[DFT-r2SCAN] Lu2Os3Be in P63/mmc: cell volume per atom = 16.4 Å3/atom
[DFT-r2SCAN] ThRu2B2 (110) surface in Fddd: E_vac − EF = 4.40 eV
[DFT-HSE06] BaHgF4 in I4/mcm: calculated Eg^dir = 4.31 eV
[r2SCAN+U+rVV10] LiTl2FeCl6 in P21/c: E_f = -1.33 eV per atom
[DFT-r2SCAN] Y3Sn2Si in C2/m: E_f = -0.84 eV per atom
[DFT-HSE06] BaYCuMnO5 in P4/nmm: calculated electronic band gap = 1.59 eV
[r2SCAN+rVV10] Ba2CoTaSe6 in Pnnm: magnetization M = 0.00 Bohr magnetons per atom
[r2SCAN+D4] PCl7 in P-421m: density ρ = 1.95 g/cm³, formation energy ΔEcp relative to the most competing phases = -8 meV/atom
[DFT-HSE06] LiBN2H6 in C2: calculated Eg^dir = 5.56 eV, density ρ = 1.01 g/cm³, formation energy ΔEcp relative to the most competing phases = 43 meV/atom
[r2SCAN+rVV10] Bi2Se2S in R-3m: density ρ = 7.20 g/cm³, formation energy ΔEcp relative to the most competing phases = -2 meV/atom, cohesion energy = 3.16 eV per atom
[DFT-r2SCAN] corundum-type V2O3: largest site-resolved magnetic moment = 1.42 μB, magnetisation μ0M = 0.00 T, magnitude of the spin polarisation P at the Fermi energy = 0.0 %, energetic preference for ferromagnetism over the lowest-lying alternative ordering = -14.9 meV per magnetic atom; vs lab value: ordered moment = 1.2 μB (for V)
[DFT-r2SCAN] NbTc2Ga in Fm-3m (remark: the magnetic order is undecided): magnetization M = 0.21 Bohr magnetons per atom